DFT results

compound	method	remark	I-Si distance in the transition state (breaking bond) [Å]	magnitude of the transition state's imaginary frequency (rigid slab) [cm-1]	net Bader charge on the adsorbate in the transition state [e]	zero-point correction to the forward barrier [eV]
cyclo[CH(SiI2)CHCHCHCH]* → cyclo[CH(SiI)CHCHCHCH]* + I* on Si/Ti-terminated Ti5Si3(0001)	rev-vdW-DF2	the surface itself rearranges; the program warned about an electronic state	4.05	26	-1.50	0.00
TiSi2(131) surface step SiI3(ad) → SiI2(ad) + I(ad) (Strukturbericht C54, Si/Ti-terminated, cell edges a < b < c)	rev-vdW-DF2	-	3.16	55	-0.81	-0.01